{"formula": "Sr2Cu3Ga4Ge", "sg": "P-4m2", "case": "In substituting for Ge, 1 in 4", "xc": "WC", "density of states within about 0.4 eV of the Fermi level [states/eV per atom]": 0.393}
{"formula": "AlCu₂Ag₂", "sg": "P3m1", "case": "neutral silver vacancy defect (Vac_Ag) (next to 6 Ag and 6 Cu), 40-atom cell", "xc": "hybrid DFT (HSE06)", "density of states within about 0.4 eV of the Fermi level [states/eV per atom]": 0.227}
{"formula": "NbTaV₂O₈", "sg": "Immm", "xc": "DFT-PBEsol", "density of states within about 0.4 eV of the Fermi level [states/eV per atom]": 0.520, "spin polarisation near the Fermi level [%]": 81.69, "largest spin moment on one atom [μB]": 1.367}
{"formula": "Ga₂PtSrSi", "sg": "Fmm2", "xc": "hybrid DFT (HSE06)", "density of states within about 0.4 eV of the Fermi level [states/eV per atom]": 0.322}
{"formula": "AlGaHf₄N₂", "sg": "Amm2", "xc": "DFT (r2SCAN)", "density of states within about 0.4 eV of the Fermi level [states/eV per atom]": 0.302}
{"formula": "Ga₂PdPtTi₂", "sg": "P-6m2", "case": "lead incorporated on the gallium sublattice (Pb_Ga) (next to 3 Pd, 2 Pt and 6 Ti), 1 in 12", "xc": "DFT (r2SCAN)", "density of states within about 0.4 eV of the Fermi level [states/eV per atom]": 0.647}
{"formula": "TaSi₂", "sg": "P3₂12", "case": "indium incorporated on the silicon sublattice (In_Si), 1 in 18", "xc": "TASK", "density of states within about 0.4 eV of the Fermi level [states/eV per atom]": 0.257}
{"formula": "WSe₆ICl₆", "sg": "P-1", "case": "neutral chlorine on the selenium site (Cl_Se) (site 3 of 3), 28-atom cell", "xc": "rVV10", "density of states within about 0.4 eV of the Fermi level [states/eV per atom]": 0.557}
{"formula": "PtSeTe", "sg": "P2₁/m", "case": "neutral platinum on the tellurium site (Pt_Te), 24-atom cell", "xc": "MVS", "density of states within about 0.4 eV of the Fermi level [states/eV per atom]": 0.239}
{"formula": "Ti3Pt4Si4", "sg": "C2/m", "case": "neutral Pt interstitial, 33-atom cell", "xc": "rMS-RPBEl", "density of states within about 0.4 eV of the Fermi level [states/eV per atom]": 0.551}
{"formula": "Ni₂YbAs₂", "sg": "Fmmm", "xc": "DFT (LDA)", "density of states within about 0.4 eV of the Fermi level [states/eV per atom]": 0.578}
{"formula": "ZrHf₂Al₄C₆", "sg": "R-3m", "case": "gallium incorporated on the aluminum sublattice (Ga_Al) (site 1 of 2), 1 in 16", "xc": "DFT-PBEsol", "density of states within about 0.4 eV of the Fermi level [states/eV per atom]": 0.137}
{"formula": "Cu₃Pd₄V", "sg": "Pmma", "case": "chromium incorporated on the vanadium sublattice (Cr_V), 1 in 4", "xc": "DFT-PBEsol", "remark": "doubtful", "density of states within about 0.4 eV of the Fermi level [states/eV per atom]": 0.747, "spin polarisation near the Fermi level [%]": -2.90, "net spin moment of the cell [μB]": 1.836, "largest spin moment on one atom [μB]": 2.970}
{"formula": "Al₂CuPt₃", "sg": "P4/mmm", "case": "neutral copper on the aluminum site (Cu_Al), 24-atom cell", "xc": "hybrid DFT (HSE06)", "density of states within about 0.4 eV of the Fermi level [states/eV per atom]": 0.203}
{"formula": "AlPd₃Sr₂Si₄", "sg": "C222", "case": "silver incorporated on the palladium sublattice (Ag_Pd) (5-fold site), 1 in 9", "xc": "hybrid DFT (HSE06)", "density of states within about 0.4 eV of the Fermi level [states/eV per atom]": 0.310}
{"formula": "ZrHf₂C₃", "sg": "C2/m", "case": "neutral carbon vacancy defect (Vac_C) (next to 3 Hf and 3 Zr), 24-atom cell", "xc": "r²SCAN-L", "density of states within about 0.4 eV of the Fermi level [states/eV per atom]": 0.203}
{"formula": "YFeIrSi2", "sg": "I-4m2", "xc": "SCAN+rVV10", "density of states within about 0.4 eV of the Fermi level [states/eV per atom]": 0.465}
{"formula": "Ni₂ZnSe₄", "sg": "I4₁/amd", "case": "neutral native zinc interstitial (Znᵢ), 28-atom cell", "xc": "DFT-PBEsol", "remark": "doubtful: a label or description may not fit the structure that was computed", "density of states within about 0.4 eV of the Fermi level [states/eV per atom]": 0.600}
{"formula": "ZnGeH6", "sg": "R-3", "case": "Cu substituting for Zn, 1 in 4", "xc": "DFT (r2SCAN)", "density of states within about 0.4 eV of the Fermi level [states/eV per atom]": 0.087}
{"formula": "SnInAgZr", "sg": "Pmmm", "xc": "MS-PBEl", "density of states within about 0.4 eV of the Fermi level [states/eV per atom]": 0.383}
{"formula": "AlZnBaSi₂", "sg": "I-4m2", "case": "neutral aluminum vacancy defect (Vac_Al), 25-atom cell", "xc": "optPBE-vdW", "density of states within about 0.4 eV of the Fermi level [states/eV per atom]": 0.319}
{"formula": "Co₆NbTa₆", "sg": "R-3m", "xc": "DFT-PBEsol", "density of states within about 0.4 eV of the Fermi level [states/eV per atom]": 1.041, "shear modulus (Hill average) [GPa]": 114.2, "Young's modulus (Hill average) [GPa]": 296.8, "elastic constant C11 [GPa]": 431.5, "elastic constant C12 [GPa]": 143.0, "elastic constant C13 [GPa]": 162.6}
{"formula": "Ga₂AuRh₄Fe", "sg": "P4/mmm", "case": "neutral gallium vacancy defect (Vac_Ga) (next to 4 Au and 8 Rh), 32-atom cell", "xc": "DFT (r2SCAN)", "density of states within about 0.4 eV of the Fermi level [states/eV per atom]": 0.683, "spin polarisation near the Fermi level [%]": -17.44, "largest spin moment on one atom [μB]": 3.327}
{"formula": "Hf3Ta2Ge3", "sg": "P63/mcm", "case": "Pb substituting for Ge, 1 in 12", "xc": "DFT (r2SCAN)", "density of states within about 0.4 eV of the Fermi level [states/eV per atom]": 0.496}
{"formula": "Zr₄HfSe₇Te₃", "sg": "P3m1", "case": "bromine incorporated on the selenium sublattice (Br_Se) (site 7 of 7), 1 in 21", "xc": "DFT (LDA)", "density of states within about 0.4 eV of the Fermi level [states/eV per atom]": 0.314}
{"formula": "Ti2TaGe6", "sg": "C222", "xc": "hybrid DFT (HSE06)", "density of states within about 0.4 eV of the Fermi level [states/eV per atom]": 0.264}
{"formula": "W₃MoTa₄N₄", "sg": "I4mm", "xc": "DFT (r2SCAN)", "density of states within about 0.4 eV of the Fermi level [states/eV per atom]": 0.224, "energy of mixing from TaMoN and TaWN in the P4/nmm structure [meV/atom]": -0.769}
{"formula": "α′-FeCo", "case": "iridium incorporated on the cobalt sublattice (Ir_Co), 1 in 16", "xc": "DFT (r2SCAN)", "density of states within about 0.4 eV of the Fermi level [states/eV per atom]": 0.468, "spin polarisation near the Fermi level [%]": -43.69, "net spin moment of the cell [μB]": 76.51, "largest spin moment on one atom [μB]": 3.124}
{"formula": "GaZr₂N", "sg": "P6₃/mmc", "case": "niobium incorporated on the zirconium sublattice (Nb_Zr), 1 in 16", "xc": "r²SCAN+SOC", "density of states within about 0.4 eV of the Fermi level [states/eV per atom]": 0.364}
{"formula": "GaMoO₄", "sg": "I4₁md", "xc": "DFT-PBEsol", "density of states within about 0.4 eV of the Fermi level [states/eV per atom]": 0.398, "spin polarisation near the Fermi level [%]": 41.53, "largest spin moment on one atom [μB]": 0.735}
{"formula": "L12 SnPt₃", "case": "calcium incorporated on the tin sublattice (Ca_Sn), 1 in 8", "xc": "DFT (r2SCAN)", "density of states within about 0.4 eV of the Fermi level [states/eV per atom]": 0.411}
{"formula": "CaPt2B2C", "sg": "I4/mmm", "case": "neutral C-on-B antisite, 30-atom cell", "xc": "DFT (r2SCAN)", "density of states within about 0.4 eV of the Fermi level [states/eV per atom]": 0.170}